r²SCAN+U+rVV10 run on Mg3VBr8 (R-3m, No. 166) finished: distance to the next valence band of its spin = 0.01 eV